## Rb2NaScI6 [Fm-3m, cubic]
r2SCAN+rVV10 results
mean electron effective mass: 2.40 m_e

## C17H15NS [P2_1, monoclinic]
r2SCAN+rVV10 results
mean electron effective mass: 14.00 m_e

## CdFePa2O8 [I-4]
r2SCAN meta-GGA results
mean electron effective mass: 11.00 m_e

## LaIrSi [P4/nmm, tetragonal]
r2SCAN meta-GGA results
mean electron effective mass: 0.52 m_e

## C20H28S4 [P-1]
r2SCAN+rVV10 results
mean electron effective mass: 1.60 m_e

## C8H13N2O5P [Pc]
r2SCAN+rVV10 results
mean electron effective mass: 5.80 m_e

## Rb3Sr(PO4)2 [C2/m, monoclinic]
r2SCAN meta-GGA results
mean electron effective mass: 2.20 m_e

## Rb2Ti(PO4)2 [P-3, trigonal]
r2SCAN meta-GGA results
mean electron effective mass: 4.10 m_e

## SrCaMgAsP [Cmc21]
r2SCAN+rVV10 results
mean electron effective mass: 0.37 m_e

## Cs2LiVSe4 [Fddd, orthorhombic]
r2SCAN+rVV10 results
mean electron effective mass: 1.90 m_e

## ZnFeSnO4 [P4_122, tetragonal]
r2SCAN+U results
mean electron effective mass: 0.28 m_e

## LiSr2GeH [P21/m]
r2SCAN meta-GGA results
mean electron effective mass: 0.78 m_e

## C14H14ClNO6 [P-1, triclinic]
r2SCAN+rVV10 results
mean electron effective mass: 14.00 m_e

## KGdW2O8 [C2/c]
r2SCAN meta-GGA results
mean electron effective mass: 4.20 m_e

## Na2BaNb2O7 [Imm2, orthorhombic]
r2SCAN meta-GGA results
mean electron effective mass: 1.20 m_e

## chromium ferrite [P4_1, tetragonal]
r2SCAN+U results
mean electron effective mass: 17.00 m_e

## Rb2Pm2PaSe6 [C2/m, monoclinic]
r2SCAN+rVV10 results
mean electron effective mass: 1.60 m_e

## C13H16O4S [P2_1, monoclinic]
r2SCAN+rVV10 results
mean electron effective mass: 6.30 m_e

## B3N3H3Br3 [Pnma, orthorhombic]
r2SCAN+rVV10 results
mean electron effective mass: 1.60 m_e

## Ta2FeNiSn2 [I-42d, tetragonal]
r2SCAN meta-GGA results
mean electron effective mass: 0.87 m_e

## RbVOF3 [Pbam, orthorhombic]
r2SCAN+U results
mean electron effective mass: 9.40 m_e

## silver chromate [I-42m, tetragonal]
r2SCAN meta-GGA results
mean electron effective mass: 0.91 m_e

## Ba2Cu3VS6 [C2/c, monoclinic]
r2SCAN meta-GGA results
mean electron effective mass: 4.50 m_e

## C16H16N2O [P-1, triclinic]
r2SCAN+rVV10 results
mean electron effective mass: 9.60 m_e

## KCaAlF6 [Imma, orthorhombic]
r2SCAN meta-GGA results
mean electron effective mass: 0.59 m_e

## Ba4Ir3TaO12 [R-3m, rhombohedral]
r2SCAN meta-GGA results
mean electron effective mass: 0.87 m_e

## CaLa3Mn4O10 [Pc, monoclinic]
r2SCAN+U results
mean electron effective mass: 2.40 m_e

## BaCdPoO [P63mc]
r2SCAN+rVV10 results
mean electron effective mass: 0.15 m_e

## copper metasilicate [Pmma, orthorhombic]
r2SCAN+rVV10 results
mean electron effective mass: 11.00 m_e

## RaPa2N4 [Fd-3m, cubic]
r2SCAN meta-GGA results
mean electron effective mass: 1.80 m_e

## Ba2MnNpS6 [C2/m]
r2SCAN meta-GGA results
mean electron effective mass: 0.91 m_e

## yttrium oxytungstate [P4_2/mnm, tetragonal]
r2SCAN meta-GGA results
mean electron effective mass: 2.10 m_e